r2SCAN+rVV10 gives Ta_1 on W(100) (remark: the slab's magnetism may be an artefact) an energy change on exchange with a surface atom of -0.213 eV.